With r2SCAN+rVV10, we obtain for a parallel bilayer of WSe2 with its upper layer shifted 1/6 of the cell's long diagonal from AbA AbA stacking (at +4% biaxial strain, sites lettered from the bottom, anions in capitals, AbA BcB is at 1/3) (remark: not checked against measurements) a stacking energy relative to AbA BcB of 51.09 meV per unit cell, a perpendicular distance between facing atomic planes of neighbouring layers of 3.608 Å and an electrostatic potential jump from the vacuum below to the vacuum above of -9.8 mV.